{"compound": "Ga2GeSiO7", "space_group": "No. 8", "method": "DFT (LDA)", "calculated bandgap energy [eV]": 2.64}
{"compound": "Si2GeC", "space_group": "No. 115", "system": "[110] axis strained uniaxially by -0.8%", "method": "DFT (LDA)", "volume per atom [Å^3/atom]": 14.7}
{"compound": "MoCr2Pb6", "space_group": "No. 21", "method": "DFT (r2SCAN)", "remark": "not the ground state; doubtful: it includes the strain energy of another functional's geometry", "E_f [eV atom⁻¹]": 0.50}
{"compound": "Hf3Nb2Mo3N8", "space_group": "Pm", "system": "+3% uniaxial strain along [100]", "method": "DFT-PBEsol", "volume per atom [Å^3/atom]": 10.8}
{"compound": "rock-salt AgBr", "space_group": "Fm-3m", "method": "PBE+D3(BJ)+SOC", "E_f [eV atom⁻¹]": -0.44, "measured": "formation enthalpy -100.37 kJ/mol (298 K)"}
{"compound": "Hf2S2SeTe", "space_group": "P3m1", "method": "DFT (LDA)", "D(E) averaged from about 0.2 eV below to about 0.2 eV above EF [states/eV per atom]": 0.196}
{"compound": "rock-salt yttrium arsenide", "space_group": "No. 225", "system": "[001] axis strained uniaxially by -1.5%", "method": "CHGNet 0.3.0 (machine-learned potential)", "remark": "without LO-TO splitting", "highest Γ-point phonon frequency [cm-1]": 134}
{"compound": "IrCu3", "space_group": "C2/m", "method": "PET-OMat-S (machine-learned potential)", "remark": "without LO-TO splitting", "highest Γ-point phonon frequency [cm-1]": 243}